reaction Ni(tmeda)Cl2* → NiCl2* + tmeda* on Al-terminated Ni2Al3(10-11), tmeda: tetramethylethylenediamine
functional: rev-vdW-DF2
remark: this method puts whole depositions too far uphill
surface reaction energy ΔE, each adsorbate in its own cell: -0.17 eV

reaction Al(CH3)BrCl* → AlBrCl* + CH3* on Al-terminated D0₂₃-ZrAl3(110)
functional: r2SCAN+rVV10//rev-vdW-DF2
remark: this method puts whole depositions too far uphill
surface reaction energy ΔE, each adsorbate in its own cell: 0.37 eV

SiH2I2(ads) → SiHI2(ads) + H(ads) on CoSi2(111) (Si termination, Cl precoverage 9.0 nm⁻²), 1.12 nm² cell
functional: optB88-vdW//rev-vdW-DF2
remark: not checked against measurements; the surface itself rearranges; may include a further rebuilding of the surface
surface reaction energy ΔE, each adsorbate in its own cell: 1.45 eV

Si2H6* → 2 SiH3* over Cl-covered, Si-terminated NiSi2(111) at an Cl density of 9.5 nm⁻², 1.15 nm² cell
functional: r2SCAN+rVV10//rev-vdW-DF2
remark: not checked against measurements; the surface itself rearranges; the layer rearranges into a higher form than its reference, and a lower one may exist
surface reaction energy ΔE, each adsorbate in its own cell: 1.05 eV

surface step NH3* + F* → NH2* + HF* on the (111) face of platinum
functional: RPBE//rev-vdW-DF2
remark: not checked against measurements
surface reaction energy ΔE, each adsorbate in its own cell: 0.01 eV

surface reaction Si3H8(ads) + I(ads) → SiH3SiH2SiH2(ads) + HI(ads) on Si-terminated HfSi(210) (lattice parameters b < c < a)
functional: RPBE//rev-vdW-DF2
remark: not checked against measurements; an adsorbate has partly split
surface reaction energy ΔE, each adsorbate in its own cell: 0.97 eV

reaction cyclo[CH2CHCHCHCHCH]* → C6H6* + H* on Si/Ti-terminated C54-TiSi2(131) (axes a < b < c)
functional: optB88-vdW//rev-vdW-DF2
remark: not checked against measurements
surface reaction energy ΔE, each adsorbate in its own cell: -0.44 eV

splitting of an adsorbed CN species into atomic C and atomic N, both adsorbed on Rh(100)
functional: RPBE//rev-vdW-DF2
remark: not checked against measurements
surface reaction energy ΔE, each adsorbate in its own cell: -0.42 eV

reaction CO2* → CO* + O* on Al/Co-terminated CoAl(110) precovered with 6.6 CO per nm², 0.91 nm² cell
functional: r2SCAN+rVV10//rev-vdW-DF2
remark: not checked against measurements; the layer rearranges into a higher form than its reference, and a lower one may exist; the energy of spin polarization is rev-vdW-DF2's; the slab's lower magnetic state isn't used
surface reaction energy ΔE, each adsorbate in its own cell: -1.57 eV

H2O2* dissociation to 2 OH* on the Mo(110) surface covered with 4.5 N(CH3)2 per nm², 1.12 nm² cell
functional: r2SCAN+rVV10//rev-vdW-DF2
remark: not checked against measurements
surface reaction energy ΔE, each adsorbate in its own cell: -5.66 eV

otherwise hydrogen-terminated Ge(001) 2x1 surface, reaction InCl3(g) → InCl2* + Cl* (dissociative adsorption) at the two atoms of one dimer (bare Ge and bare Ge), 2.56 nm² cell
functional: HSE06-D3(BJ)//r2SCAN+rVV10
remark: not checked against measurements
reaction energy ΔE, separated reactants → product: -2.55 eV

reaction cod* → cyclo[CCH2CH2CHCHCH2CH2CH]* + H* on Al/Cu-terminated θ-CuAl2(101), cod: 1,5-cyclooctadiene
functional: optB88-vdW//rev-vdW-DF2
remark: not checked against measurements
surface reaction energy ΔE, each adsorbate in its own cell: -0.05 eV

α-cristobalite SiO2(101) with 4.9 single silanols per nm², reaction O-AlMeCl* + N2H4 → O-AlCl(NHNH2)* + CH4 (co-reactant's ligand exchange; following O-H* + AlMe2Cl → O-AlMeCl* + CH4; the grafted Al is bonded to one O and one OH of the surface), 1.63 nm² cell
functional: HSE06-D3(BJ)//r2SCAN+rVV10 with a ωB97M-V cluster correction
remark: not checked against measurements
overall reaction energy ΔE (isolated reactants → isolated products): -0.76 eV
energy of the adsorbed products relative to the separated reactants, prior to desorption: -0.94 eV
desorption energy of the gas-phase product: 0.18 eV

the reaction Hf(CH3O)(MeCp)2(NH3)* → Hf(CH3O)(MeCp)2(NH2)* + H* on Hf/N-terminated HfN(100)
functional: optB88-vdW//rev-vdW-DF2
remark: this method puts whole depositions too far uphill
surface reaction energy ΔE, each adsorbate in its own cell: -1.83 eV

Si3H8* + F* → SiH3SiH2SiH2* + HF* on Si-terminated tetragonal MoSi2(112) at a precoverage of 14.5 F/nm², 1.24 nm² cell
functional: RPBE//rev-vdW-DF2
remark: not checked against measurements; the surface itself rearranges; the layer rearranges into a lower form than its reference; an adsorbed state may be short-lived; the layer rearranges into a higher form than its reference, and a lower one may exist; the layer has a lower arrangement that the search missed; may include a further rebuilding of the surface
surface reaction energy ΔE, each adsorbate in its own cell: 1.46 eV

the reaction AlF2I* → AlFI* + F* on Al-terminated NiAl(100)
functional: RPBE//rev-vdW-DF2
remark: this method puts whole depositions too far uphill
surface reaction energy ΔE, each adsorbate in its own cell: 0.04 eV

Ir(111) with 8.8 F/nm² on the terrace, etch step *IrF5 + *F → IrF6(g) (the Ir is an adatom, and takes F from the terrace), 1.02 nm² cell
functional: RPBE//r2SCAN+rVV10
remark: not checked against measurements
reaction energy to the most stable adsorbed product state found: -0.05 eV

SiFCH3* dissociation to CH3* + SiF* on Mo5Si3(110)-Si
functional: optB88-vdW//rev-vdW-DF2
remark: not checked against measurements
surface reaction energy ΔE, each adsorbate in its own cell: 0.41 eV

clean InN(10-10) surface, reaction SiH4(g) → SiH3* + H* (dissociative adsorption; SiH3 goes to the In atom and H to the N atom) at two top atoms that face each other across a trough (bare In and bare N), 1.61 nm² cell
functional: r2SCAN+rVV10
remark: not checked against measurements; other bonds change too; the product isn't quite the equation's
reaction energy ΔE, separated reactants → product: -1.02 eV

the reaction HF* → F* + H* on Si-terminated Mo3Si(110) precovered with 8.9 F per nm², 1.35 nm² cell
functional: RPBE//rev-vdW-DF2
remark: not checked against measurements; the surface itself rearranges
surface reaction energy ΔE, each adsorbate in its own cell: -0.33 eV

reaction Ni(EtCp)2* → Ni(EtCp)* + (EtCp)* on Ni(111)
functional: rev-vdW-DF2
remark: this method puts whole depositions too far uphill
surface reaction energy ΔE, each adsorbate in its own cell: -1.78 eV

reaction Sc(N(CH3)2)2* → Sc(N(CH3)2)* + N(CH3)2* on Sc/Si-terminated ScSi(010) (axes c < a < b)
functional: rev-vdW-DF2
remark: this method puts whole depositions too far uphill
surface reaction energy ΔE, each adsorbate in its own cell: 0.96 eV

a-Si2N2O (1.7 NH2 nm⁻², 3.4 OH nm⁻², 3.4 NH nm⁻²), etch step (*N)(*O)2Si(NH2) + HCl(g) → (*O)2SiCl(NH2) + *NH (HCl breaking the Si-N back bond), at the Si that starts bonded to O at 1.63, O at 1.64, N at 1.71 and N at 1.72 Å, whose 1.72 Å bond breaks, 1.18 nm² cell
functional: RPBE//r2SCAN+rVV10
remark: not checked against measurements; its edge-sharing tetrahedra may be unusually reactive; one patch of a glass that a learned potential made; one site of one small amorphous model; the surface is metastable, as it has a lower form
ΔE (separated reactants → product): 0.63 eV

step in which adsorbed RuCl2(CO)3 and adsorbed AlCl3 react to give adsorbed RuCl(CO)3 and adsorbed AlCl4 on Al/Ru-terminated RuAl(110)
functional: rev-vdW-DF2
remark: this method puts whole depositions too far uphill
surface reaction energy ΔE, each adsorbate in its own cell: -0.20 eV